[rev-vdW-DF2] CH2C(O)CHC(CH2)O* → CH2C(O)CHC(CH)O* + H* on Mo(321): dTS(C-H), breaking bond = 1.56 angstrom, transition-state imaginary-mode wavenumber with immobile slab atoms, sign dropped = 1053 cm-1, Bader charge on the adsorbate in the transition state (net) = -2.36 e, zero-point energy correction to the forward activation energy = -0.18 eV
[rev-vdW-DF2] CHCHC* → CCHC* + H* on Ru(0001): dTS(C-H), breaking bond = 1.67 angstrom, transition-state imaginary-mode wavenumber with immobile slab atoms, sign dropped = 837 cm-1, Bader charge on the adsorbate in the transition state (net) = -0.95 e, zero-point energy correction to the forward activation energy = -0.15 eV
[rev-vdW-DF2] the reaction Ir(MeCp)(chd)* → Ir(cyclo[C(CH2)CHCHCHCH])(chd)* + H* on Ir(111) precovered with 3.7 NH per nm², 1.61 nm² cell, chd: 1,3-cyclohexadiene (remark: the search may have missed a lower arrangement of the layer): dTS(C-H), breaking bond = 1.46 angstrom, transition-state imaginary-mode wavenumber with immobile slab atoms, sign dropped = 911 cm-1, Bader charge on the adsorbate in the transition state (net) = 0.07 e, zero-point energy correction to the forward activation energy = -0.14 eV
[rev-vdW-DF2] reaction Rh(C2H4)2(Cp)* + O* → Rh(cyclo[CCHCHCHCH])(C2H4)2* + OH* on Rh(111): dTS(C-H), breaking bond = 1.43 angstrom, TS H···O distance (bond formation) = 1.23 angstrom, transition-state imaginary-mode wavenumber with immobile slab atoms, sign dropped = 1463 cm-1, Bader charge on the adsorbate in the transition state (net) = -0.60 e, zero-point energy correction to the forward activation energy = -0.15 eV